Computed values

With ωB97M-V//r2SCAN+rVV10, we obtain for the reaction MgCl2* + N2H4(g) → MgCl2(N2H4)* at a top Mg atom (originally bonded to 5 O) on pristine MgO(100) surface (1.41 nm² cell) (remark: not checked against measurements; a state may be metastable) a reaction energy of ligand uptake of -1.14 eV.
With ωB97M-V//r2SCAN+rVV10, we obtain for the reaction Al(N2H4)* + N2H4(g) → Al(N2H4)2* at a top Al atom (originally bonded to 3 F and 3 O) on fluorinated α-Al$_2$O$_3$(0001), θ(F) = 10.2 nm⁻² (in a rebuilt form of the surface, 1.37 nm² cell) (remark: not checked against measurements; a state may be metastable; the surface has many rebuilt forms, and lower ones may exist) a reaction energy of ligand uptake of -1.55 eV.
With ωB97M-V//r2SCAN+rVV10, we obtain for the reaction La(PF3)* + PF3(g) → La(PF3)2* at a top La atom (originally bonded to 8 Cl) on LaCl$_3$(10$\bar{1}$0) (1.96 nm² cell) (remark: not checked against measurements; a state may be metastable) a reaction energy of ligand uptake of 0.77 eV.
Calculations on the reaction Zr* + F* + SiH4(g) → ZrH* + SiH3F(g) at a top Zr atom (originally bonded to 6 F) on glassy ZrF$_4$ (1.39 nm² cell) with rev-vdW-DF2//r2SCAN+rVV10 (remark: not checked against measurements; one site of one small amorphous model) yield a reaction energy of ligand uptake of 0.83 eV.
Calculations on the reaction Mn* + THF(g) → Mn(THF)* at a top Mn atom (originally bonded to 5 Cl) on MnCl$_2$(10$\bar{1}$4) (1.58 nm² cell) with ωB97M-V//r2SCAN+rVV10 (remark: not checked against measurements) yield a reaction energy of ligand uptake of -1.10 eV.
With r2SCAN+rVV10, we obtain for the reaction Ga* + N2H4(g) → Ga(N2H4)* at a top Ga atom (originally bonded to 5 F) on GaF$_3$(01$\bar{1}$2) slab at its fivefold-coordinated site (2.01 nm² cell) (remark: not checked against measurements) a reaction energy of ligand uptake of -2.63 eV.
With rev-vdW-DF2//r2SCAN+rVV10, we obtain for the reaction Sc(C2H5)2* + F* + Zn(C2H5)2(g) → Sc(C2H5)3* + ZnF(C2H5)(g) at a top Sc atom (originally bonded to 5 F) on ScF$_3$(100) slab at its fivefold-coordinated site (1.62 nm² cell) (remark: not checked against measurements; includes a rearrangement of the surface) a reaction energy of ligand uptake of 1.91 eV.
Calculations on the reaction Zr(acac)2* + F* + Sn(acac)2(g) → Zr(acac)3* + SnF(acac)(g) at a top Zr atom (originally bonded to 6 F; already out on the surface, 6.4 Å from its lattice site) on F-covered monoclinic ZrO$_2$($\bar{1}$11), 18.0 F atoms/nm² (in a rebuilt form of the surface, 1.33 nm² cell) with r2SCAN+rVV10 (remark: not checked against measurements; crowded by its periodic images; the surface has many rebuilt forms, and lower ones may exist; the surface is metastable, as it has a lower form) yield a reaction energy of ligand uptake of -0.24 eV.
With HSE06-D3(BJ)//r2SCAN+rVV10, we obtain for the reaction Pb* + F* + HCOOH(g) → Pb(HCOO)* + HF(g) at a top Pb atom (originally bonded to 7 F) on β-PbF2(111) (1.35 nm² cell) (remark: not checked against measurements; may include a rearrangement of the surface) a reaction energy of ligand uptake of 0.22 eV.
Calculations on the reaction Zr(C2H5)2* + F* + Zn(C2H5)2(g) → Zr(C2H5)3* + ZnF(C2H5)(g) at a top Zr atom (originally bonded to 6 F) on ZrF$_4$($\bar{1}$11) in the β phase (1.80 nm² cell) with ωB97M-V//r2SCAN+rVV10 (remark: not checked against measurements) yield a reaction energy of ligand uptake of 2.02 eV.
Calculations on the reaction Hf(NMe2)* + F* + Ga(NMe2)3(g) → Hf(NMe2)2* + GaF(NMe2)2(g) at a top Hf atom (originally bonded to 6 F) on amorphous HfOF2 (1.39 nm² cell) with r2SCAN+rVV10 (remark: not checked against measurements; one site of one small amorphous model) yield a reaction energy of ligand uptake of -0.13 eV.
With ωB97M-V//r2SCAN+rVV10, we obtain for the reaction Sn(NMe3)* + NMe3(g) → Sn(NMe3)2* at a top Sn atom (originally bonded to 6 F) on SnF$_4$(001) (1.65 nm² cell) (remark: not checked against measurements; a state may be metastable) a reaction energy of ligand uptake of 0.47 eV.
Calculations on the reaction Cu(THF)* + THF(g) → Cu(THF)2* at a top Cu atom (originally bonded to 3 Cl) on CuCl(110) (1.60 nm² cell) with HSE06-D3(BJ)//r2SCAN+rVV10 (remark: not checked against measurements; a state may be metastable; the whole slab distorted, so it may not be the real surface) yield a reaction energy of ligand uptake of -0.32 eV.
With RPBE//r2SCAN+rVV10, we obtain for the reaction Ga(tfac)* + Htfac(g) → Ga(tfac)2* + H* (on O) (tfac = trifluoroacetylacetonate) at a top Ga atom (originally bonded to 3 O) on clean β-Ga$_2$O$_3$(010) surface (1.37 nm² cell) (remark: not checked against measurements; a state may be metastable; crowded by its periodic images; the surface is metastable, as it has a lower form) a reaction energy of ligand uptake of -1.23 eV.
Calculations on the reaction Ge(acac)2* + Hacac(g) → Ge(acac)3* + H* (on O) at a top Ge atom (originally bonded to 5 O) on (110) face of rutile GeO$_2$ without adsorbates (1.43 nm² cell) with RPBE//r2SCAN+rVV10 (remark: not checked against measurements; a state may be metastable; crowded by its periodic images; sensitive to the slab's thickness) yield a reaction energy of ligand uptake of -0.05 eV.
Calculations on the reaction Ni(OCH3)* + F* + CH3OH(g) → Ni(OCH3)2* + HF(g) at a top Ni atom (originally bonded to 5 F) on NiF2(110) (1.20 nm² cell) with ωB97M-V//r2SCAN+rVV10 (remark: not checked against measurements) yield a reaction energy of ligand uptake of 0.24 eV.
With RPBE//r2SCAN+rVV10, we obtain for the reaction Al(C2H5)2* + F* + Zn(C2H5)2(g) → Al(C2H5)3* + ZnF(C2H5)(g) at a top Al atom (originally bonded to 6 F) on α-AlF3(01-12) at its sixfold site (1.92 nm² cell) (remark: not checked against measurements; a state may be metastable) a reaction energy of ligand uptake of 1.49 eV.
Calculations on the reaction Mg(acnac)* + F* + Hacnac(g) → Mg(acnac)2* + HF(g) (acnac = 4-iminopent-2-en-2-olate) at a top Mg atom (originally bonded to 5 F) on MgF$_2$(110) (1.58 nm² cell) with HSE06-D3(BJ)//r2SCAN+rVV10 (remark: not checked against measurements; a state may be metastable) yield a reaction energy of ligand uptake of 1.10 eV.
Calculations on the reaction TiH* + F* + H2(g) → TiH2* + HF(g) at a top Ti atom (originally bonded to 4 O and 2 F) on anatase TiO$_2$(101) covered with 10.3 F per nm² (1.16 nm² cell) with HSE06-D3(BJ)//r2SCAN+rVV10 (remark: not checked against measurements; a state may be metastable) yield a reaction energy of ligand uptake of 1.42 eV.
Calculations on the reaction Zn(acnac)* + F* + Hacnac(g) → Zn(acnac)2* + HF(g) (acnac = 4-iminopent-2-en-2-olate) at a top Zn atom (originally bonded to 5 F) on ZnF$_2$(110) (1.65 nm² cell) with r2SCAN+rVV10 (remark: not checked against measurements; a state may be metastable) yield a reaction energy of ligand uptake of 0.53 eV.
With r2SCAN+rVV10, we obtain for the reaction Cu(NH3)* + NH3(g) → Cu(NH3)2* at a top Cu atom (originally bonded to 3 Br) on CuBr(110) (1.78 nm² cell) (remark: not checked against measurements; a state is an ion pair, not a neutral adsorbed molecule; the whole slab distorted, so it may not be the real surface) a reaction energy of ligand uptake of -0.88 eV.
Calculations on the reaction Ca* + F* + CH3OH(g) → Ca(OCH3)* + HF(g) at a top Ca atom (originally bonded to 7 F) on CaF$_2$(111) (1.52 nm² cell) with RPBE//r2SCAN+rVV10 (remark: not checked against measurements) yield a reaction energy of ligand uptake of 0.89 eV.
With RPBE//r2SCAN+rVV10, we obtain for the reaction Si* + F* + CH3COOH(g) → Si(CH3COO)* + HF(g) at a top Si atom (originally bonded to 3 N and 1 F) on Si$_3$N$_4$(0001) (beta phase) with surface concentrations of 6.0 × 10¹⁴ F/cm² and 6.0 × 10¹⁴ NH/cm² (1.50 nm² cell) (remark: not checked against measurements) a reaction energy of ligand uptake of 0.85 eV.
Calculations on the reaction Y(NMe2)2* + F* + HNMe2(g) → Y(NMe2)3* + HF(g) at a top Y atom (originally bonded to 3 O and 3 F) on F-covered bixbyite Y$_2$O$_3$(111) with 3.1 F atoms per nm² (1.94 nm² cell) with rev-vdW-DF2//r2SCAN+rVV10 (remark: not checked against measurements; a state may be metastable) yield a reaction energy of ligand uptake of 2.32 eV.
With RPBE//r2SCAN+rVV10, we obtain for the reaction PdBr* + Cl* + HBr(g) → PdBr2* + HCl(g) at a top Pd atom (originally bonded to 4 Cl) on α-PdCl$_2$ (110) (1.55 nm² cell) (remark: not checked against measurements) a reaction energy of ligand uptake of -0.25 eV.
Calculations on the reaction Sn(OCH3)3* + F* + Si(CH3)3(OCH3)(g) → Sn(OCH3)4* + SiF(CH3)3(g) at a top Sn atom (originally bonded to 5 O and 1 F) on SnO$_2$(110) (rutile, fluorinated, F coverage 9.3 nm⁻²) (1.29 nm² cell) with HSE06-D3(BJ)//r2SCAN+rVV10 (remark: not checked against measurements; a state may be metastable; sensitive to the slab's thickness) yield a reaction energy of ligand uptake of -0.39 eV.
Calculations on the reaction Si(CH3COO)3* + CH3COOH(g) → Si(CH3COO)4* + H* (on O) at a top Si atom (originally bonded to 4 O) on amorphous SiO$_2$ with 1.4 free OH groups per square nanometre (1.45 nm² cell) with r2SCAN+rVV10 (remark: not checked against measurements; a state may be metastable; another Si also takes a fifth neighbour, which the equation doesn't show; one patch of a glass that a learned potential made; the site is in a strained three-membered ring; the surface is metastable, as it has a lower form) yield a reaction energy of ligand uptake of -0.67 eV.
With r2SCAN+rVV10, we obtain for the reaction Ni* + HCOOH(g) → Ni(HCOO)* + 0.5 H2(g) at the added Ni atom (originally bonded to 3 Ni) on (111) surface of nickel with one adatom (1.30 nm² cell) (remark: not checked against measurements) a reaction energy of ligand uptake of -1.72 eV.
With ωB97M-V//r2SCAN+rVV10, we obtain for the reaction In* + en(g) → In(en)* (en = ethylenediamine) at a top In atom (originally bonded to 6 F) on InF$_3$(01$\bar{1}$2) (1.17 nm² cell) (remark: not checked against measurements) a reaction energy of ligand uptake of -2.40 eV.
With HSE06-D3(BJ)//r2SCAN+rVV10, we obtain for the reaction In(Me2amd)* + H(Me2amd)(g) → In(Me2amd)2* + H* (on O) (Me2amd = N,N'-dimethylacetamidinate) at a top In atom (originally bonded to 5 O) on bare bixbyite In2O3(111) (1.78 nm² cell) (remark: not checked against measurements; a state may be metastable) a reaction energy of ligand uptake of -0.13 eV.
Calculations on the reaction CoI* + Cl* + HI(g) → CoI2* + HCl(g) at the added Co atom (originally bonded to 4 Cl) on CoCl$_2$(10$\bar{1}$4) with one added CoCl$_2$ unit (1.49 nm² cell) with rev-vdW-DF2//r2SCAN+rVV10 (remark: not checked against measurements; its electronic state is in doubt) yield a reaction energy of ligand uptake of -0.32 eV.
Calculations on the reaction Cu* + CF3COOH(g) → Cu(CF3COO)* + H* (on O) at a top Cu atom (originally bonded to 1 O) on pristine Cu$_2$O(111) surface (1.24 nm² cell) with HSE06-D3(BJ)//r2SCAN+rVV10 (remark: not checked against measurements) yield a reaction energy of ligand uptake of -1.84 eV.